Computed values

formula	space group	case	method	result	observed
orthorhombic B4P3Sb	Amm2	+0.75% strain applied along the [100] axis	PBE0	calculated minimum direct band gap 2.018 eV	-
wurtzite beryllium monosulfide	-	+1.5% biaxial strain parallel to (11-20), zero out-of-plane strain	hybrid DFT (HSE06)	calculated minimum direct band gap 6.153 eV	-
trigonal Ca2MgSe3	P-3m1	lattice fixed to that of Ca2MgS3	hybrid DFT (HSE06)	calculated minimum direct band gap 3.897 eV	-
rhombohedral Te2As2S	R-3m	pressure: 4 GPa	HSE06+D3(BJ)	calculated minimum direct band gap 0.659 eV	-
Ba2TiSnO6	Fm-3m	-	DD-PBE0	calculated minimum direct band gap 5.012 eV	-
orthorhombic MgZn2SeTe2	Imm2	sheared by +2.25% between the [100] and [010] axes	hybrid DFT (HSE06)	calculated minimum direct band gap 2.525 eV	-
Ca3Mg2Cu2As4	P-3m1	-	DSH	calculated minimum direct band gap 1.659 eV	-
tetragonal bismuth oxyselenide	I4/mmm	+3% biaxial strain parallel to (110), zero out-of-plane strain	B1WC	calculated minimum direct band gap 1.981 eV; ΔE vs. the undeformed cell 18.86 meV per atom; direction-averaged in-plane stress σip (positive for tension) 5.516 GPa	-
trigonal SrMg2P2	P-3m1	-	WC	calculated minimum direct band gap 2.203 eV	-
orthorhombic Ga2AlSb3	Pmm2	-	hybrid DFT (HSE06)	calculated minimum direct band gap 1.102 eV	-
orthorhombic HfSn2GeO8	Immm	-	hybrid DFT (HSE06)	calculated minimum direct band gap 3.325 eV	-
Ba3CaS4	P4/mmm	-	r2SCAN+D3(BJ)	calculated minimum direct band gap 2.489 eV	-
monoclinic ordered K0.4Li0.6I	C2/m	sheared by +5.4% between the [001] and [010] axes	hybrid DFT (HSE06)	calculated minimum direct band gap 4.891 eV; ΔE vs. the undeformed cell 2.101 meV per atom; shear component of the stress tensor 0.352 GPa	-
monoclinic Ba3MoO6	C2/m	biaxially strained by +1% in the (010) plane	PBE0+SOC	calculated minimum direct band gap 4.428 eV	-
orthorhombic chlorine azide	Cmc21	pressure: 8 GPa	QSGW	calculated minimum direct band gap 5.552 eV	-
triclinic GaPTe2Se2	P1	-	HISS	calculated minimum direct band gap 2.279 eV	-
RbScTe2	P63/mmc	+1.6% biaxial strain in the (0001) plane	DD-PBE0	calculated minimum direct band gap 2.340 eV	-
SrPbF6	R-3	+4.5% shear strain between [1-100] and [11-20]	hybrid DFT (HSE06)	calculated minimum direct band gap 6.070 eV	-
Ge2SiN4	Imma	-2.25% biaxial strain in the (001) plane, other dimensions held	PBE0	calculated minimum direct band gap 4.646 eV	-
1T-stannic selenide	P-3m1	ε = +4.5% along [11-20], all other strain components zero	revM11	calculated minimum direct band gap 5.499 eV	unstrained SnSe2 (CdI2 type, P-3m1): smallest direct gap 1.97 eV (single crystal, 77 K, allowed direct transitions, optical absorption edge)
monoclinic K2CaCd2Te4	C2/m	-	r2SCANh	calculated minimum direct band gap 2.274 eV	-
orthorhombic ordered In0.25Ga0.5Al0.25As	Pmm2	biaxially strained by +1.6% in the (001) plane	DFT (r2SCAN)	calculated minimum direct band gap 0.876 eV	-
tetragonal Al3P2As	I-4m2	biaxially strained by -0.5% in the (110) plane	HSE06@PBE	calculated minimum direct band gap 2.552 eV	-
orthorhombic ordered Cd0.2Zn0.8Se0.8Te0.2	Imm2	pressure: 0.5 GPa	DFT (r2SCAN)	calculated minimum direct band gap 1.237 eV	-